Y2NICl2 (space group C2/m) by r2SCAN+rVV10 → modulus of rigidity 15 GPa, Young's modulus (Y) 37 GPa
Ba₈InRh₇F₄₀ (space group P-1) by DFT (r2SCAN) → modulus of rigidity 28 GPa, Young's modulus (Y) 72 GPa
Hf₂MoC₃ (space group P-3m1) by DFT (LDA) → modulus of rigidity 213 GPa, Young's modulus (Y) 516 GPa
K₂PtTe₂ (space group Immm) by DFT (r2SCAN) → modulus of rigidity 12 GPa, Young's modulus (Y) 30 GPa
Sc10Sn3Te3 (space group P-62m) by DFT (r2SCAN) → modulus of rigidity 44 GPa, Young's modulus (Y) 111 GPa
BaLaCo4As4 (space group P4/mmm) by DFT (r2SCAN) → modulus of rigidity 41 GPa, Young's modulus (Y) 106 GPa
La2GeS (space group R-3m) by DFT (r2SCAN) → modulus of rigidity 36 GPa, Young's modulus (Y) 91 GPa
ZnGa₃ (space group Pm-3m) by DFT (r2SCAN) → modulus of rigidity 8 GPa, Young's modulus (Y) 24 GPa